r2SCAN+rVV10 predicts that Ag substituting for Pd in Pd6Cu2B (space group Fm-3m) (1 in 24) (remark: doubtful) has a substitution energy of 0.45 eV.

hybrid DFT (HSE06) gives the point defect Ir_{Ru} in hexagonal Ti4RuAlN2 (space group P-6m2) (1 of 4 replaced) a substitution energy of -0.79 eV.

DFT (r2SCAN) gives the point defect Br_{Te} in hexagonal Sc3As2Te (space group P6_3/mmc) (1 of 8 replaced) a substitution energy of 0.22 eV.

DFT (r2SCAN) gives the point defect Br_{Te} in NiAs-type PdTe (1 of 16 replaced) a substitution energy of 0.09 eV.

OFR2 predicts that the point defect Co_{Fe} in filled skutterudite EuFe4P12 (1 of 8 replaced) (remark: doubtful: it includes the strain energy of another functional's geometry) has a substitution energy of -0.64 eV.

MACE-MPA-0 (machine-learned potential) gives the point defect N_{O} in orthorhombic Hf2O (space group Pnnm) (1 of 8 replaced) a substitution energy of 1.68 eV.

PET-MAD-S 1.6+D3(BJ) (machine-learned potential) predicts that the point defect Se_{Te} in trigonal W3MoS7Te (space group P3m1) (1 of 4 replaced) has a substitution energy of -1.22 eV.

MACE-MPA-0 (machine-learned potential) predicts that P substituting for N in Co8N (space group Fm-3m) (1 in 4) has a substitution energy of 0.22 eV.

MS-PBEl gives the point defect Cd_{Pd} in monoclinic Sr2PdNiAs4 (space group Pm) (1 of 4 replaced) (remark: doubtful: it includes the strain energy of another functional's geometry) a substitution energy of 1.55 eV.

DFT (PBEsol) gives the point defect Ta_{Nb} in orthorhombic Ti2NbB4 (space group Immm) (1 of 5 replaced) a substitution energy of -0.01 eV.

DFT (r2SCAN) predicts that the point defect C_{N} (site 6 of 8) in monoclinic Zn3Al2Si3N8 (space group Pm) (1 of 16 replaced) has a substitution energy of 1.22 eV.

PET-OMat-S (machine-learned potential) predicts that Rh substituting for V (12-fold site) in V5Se4 (space group I4/m) (1 in 15) (remark: doubtful: it relaxed to a cell whose proportions differ from the given one's by over 8%) has a substitution energy of 0.88 eV.

rev-vdW-DF2 predicts that Ga substituting for Al (12-fold site) in CaRhAl5 (space group P4/mmm) (1 in 20) (remark: doubtful: it includes the strain energy of another functional's geometry) has a substitution energy of -0.17 eV.

WC predicts that P substituting for Al in delafossite AgAlO2 (space group R-3m) (1 in 7) (remark: doubtful: it includes the strain energy of another functional's geometry) has a substitution energy of 4.90 eV.

DFT (r2SCAN) predicts that the point defect I_{Te} in rhombohedral Pd2Te3 (space group R-3c) (1 of 18 replaced) (remark: doubtful: it relaxed to a cell whose proportions differ from the given one's by over 8%) has a substitution energy of 0.15 eV.

DFT (PBEsol) predicts that the point defect Zn_{Al} (5-fold site) in monoclinic Ti2CoCu3Al2 (space group Pm) (1 of 8 replaced) has a substitution energy of 0.58 eV.